| compound | system | theory | remark | spin-up RA product [fΩ m²] | spin-down resistance-area product [fΩ m²] |
|---|---|---|---|---|---|
| Co at the [1-10] Σ19 (331) symmetric tilt GB in fcc Cu | on Cu sites, solute coverage 0.9 atoms/nm² | LDA + Landauer transport | the same calculation in r2SCAN missed its lab check on pure metals' clean boundaries; the solute hardly binds there; the solute's site lies off the boundary plane; what a magnetic solute adds depends strongly on the functional; may not be converged | 0.510 | 0.765 |